DFT results

We ran r²SCAN on TaVW14 (Cmmm) and found that its Drude plasma frequency is 6.54 eV, its √⟨v_F²⟩ is 8.68 ×10⁵ m/s, its ρ·λ is 10.8 ×10⁻¹⁶ Ω m², its ħω_p,min is 6.42 eV, its maximum plasma frequency is 6.62 eV and its ρλ product along the best axis is 10.5 ×10⁻¹⁶ Ω m².
We ran r²SCAN on LaAuCd2 (Cmcm) and found that its Drude plasma frequency is 3.52 eV, its √⟨v_F²⟩ is 4.83 ×10⁵ m/s, its ρ·λ is 20.2 ×10⁻¹⁶ Ω m², its ħω_p,min is 3.20 eV, its maximum plasma frequency is 3.72 eV and its ρλ product along the best axis is 17.6 ×10⁻¹⁶ Ω m².
When LaPdPtSi2 (P4/nmm) is calculated with r²SCAN, the Drude plasma frequency is 4.47 eV, the √⟨v_F²⟩ is 5.47 ×10⁵ m/s, the ρ·λ is 14.2 ×10⁻¹⁶ Ω m², the ħω_p,min is 2.44 eV, the maximum plasma frequency is 5.19 eV and the ρλ product along the best axis is 10.7 ×10⁻¹⁶ Ω m².
We ran r²SCAN on V4N3 (I4/mmm) and found that its Drude plasma frequency is 3.27 eV, its √⟨v_F²⟩ is 2.65 ×10⁵ m/s, its ρ·λ is 13.2 ×10⁻¹⁶ Ω m², its ħω_p,min is 2.66 eV, its maximum plasma frequency is 3.54 eV and its ρλ product along the best axis is 11.7 ×10⁻¹⁶ Ω m².